When Pt on the Bi site (Pt_Bi) in BiSbTe3 (P2/m) (an ordered alloy) is calculated with DD-RSH-CAM (remark: this method missed its lab check), the most positive thermodynamically stable charge state is 1 e and the lowest stable charge state q is -1 e.